HSE06 on r²SCAN+rVV10 geometries run on unsupported (010) nanosheet comprising 6 cationic layers of m-Hf0.5Zr0.5O2 (P21/c), 2 NH3 adsorbed on each side of the slab per 27 Å² cell, alternating Hf and Zr cation planes (remark: not checked against measurements; sensitive to the arrangement of H) finished: magnitude of the vacuum-level step across the film = 0.08 eV, ionization energy shift with respect to the bare film (referenced to the bulk band edge, average of both faces) = -3.49 eV
r²SCAN on r²SCAN+rVV10 geometries run on unsupported (011) nanosheet comprising 8 cationic layers of m-HfO2 (P21/c), each surface carrying 5 added H2O per 37 Å² (remark: not checked against measurements; some molecules are loosely bound and turn easily; sensitive to the arrangement of H) finished: magnitude of the vacuum-level step across the film = 0.02 eV
LDA on r²SCAN+rVV10 geometries run on a free-standing (110) film of 8 cation layers cut from polar orthorhombic (Pca21) ZrO2, polar axis c, with 4 H2O taken up on each face per 37 Å² cell (remark: not checked against measurements; some molecules are loosely bound and turn easily; sensitive to the arrangement of H) finished: magnitude of the vacuum-level step across the film = 0.00 eV